Simulation summary

- 4H-SiC, fluorine-for-carbon substitution paired with a vacant silicon site, 4H polytype, charge 0, spin 1/2, on the hexagonal site of C and the quasi-cubic site of Si, about C1 symmetry, nucleus: F with 2 Si at 1.89 to 1.94 Å, part of the defect, 3.48 Å from the atom with the most spin: r2SCAN on HSE06 geometries net spin on the atom (in its Voronoi cell) 0.001 electrons
- diamond cubic Si (space group Fd-3m), substitutional germanium paired with substitutional zinc, charge -1, spin 1/2, about Cs symmetry, nucleus: Si with 4 Si at 2.35 to 2.36 Å, 5.95 Å from the atom with the most spin, mean of 2 alike: PBEsol on HSE06 geometries (remark: sensitive to the k-mesh) net spin on the atom (in its Voronoi cell) 0.027 electrons
- m-HfO2, vacant oxygen site, charge +1, spin 1/2, on the O site with 3 Hf at a mean 2.08 Å, about C1 symmetry, nucleus: Hf with 6 O at 2.03 to 2.17 Å, 4.1 Å from the atom with the most spin: PBEsol on HSE06 geometries net spin on the atom (in its Voronoi cell) 0.180 electrons